Calculated properties

Compound; Symmetry; System; Theory; Result
As2TeS2; No. 8; -; r²SCAN+rVV10; net magnetic moment μ 0.0 Bohr magnetons per atom
LiSrNbO4; No. 82; -; r2SCAN; "mass per unit volume 4.10 g cm⁻³; E_hull (compound itself excluded from the hull) 72 meV/atom; cohesive energy per atom 5.94 eV/atom"
ScCo2Si2; No. 139; -; r2SCAN; "mass per unit volume 5.43 g cm⁻³; E_hull (compound itself excluded from the hull) -59 meV/atom; cohesive energy per atom 5.28 eV/atom; D(EF) 0.42 per eV per atom"
CoGeF8; No. 215; -; r²SCAN+U; "mass per unit volume 3.00 g cm⁻³; E_hull (compound itself excluded from the hull) 38 meV/atom"
LaAuO; No. 129; -; r²SCAN+rVV10; formation energy per atom -2.4 eV/atom
LaYNi2P2; P-3m1; -; r2SCAN; net magnetic moment μ 0.0 Bohr magnetons per atom
PbHfF6; No. 163; -; HSE06; average volume per atom 19 Å³/atom
BaH2BO3(OH); No. 4; -; r²SCAN+rVV10; formation energy per atom -2.1 eV/atom
K2Cu3InS4; P42/mcm; -; PBE; "mass per unit volume 3.96 g cm⁻³; E_hull (compound itself excluded from the hull) 93 meV/atom; cohesive energy per atom 3.29 eV/atom"
YB12; No. 225; -; r2SCAN; net magnetic moment μ 0.0 Bohr magnetons per atom
ScB2N3; No. 36; -; r2SCAN; calculated electronic band gap 1.5 eV
K2OsTaO6; No. 74; -; r²SCAN+rVV10; net magnetic moment μ 0.0 Bohr magnetons per atom
Sr2N2(CN2); No. 12; spin-restricted; r2SCAN; average volume per atom 16 Å³/atom
Zr2AlN; P63/mmc; compare: mixture; PBEsol; "PBEsol equilibrium volume 16.08 Å³/atom; PBEsol formation energy -1.204 eV/atom"
Tl2PtI4; P21/c; -; r²SCAN+rVV10; "mass per unit volume 7.43 g cm⁻³; E_hull (compound itself excluded from the hull) 26 meV/atom; cohesive energy per atom 2.85 eV/atom"
Cs2TlCl6; Fm-3m; -; r²SCAN+rVV10; net magnetic moment μ 0.1 Bohr magnetons per atom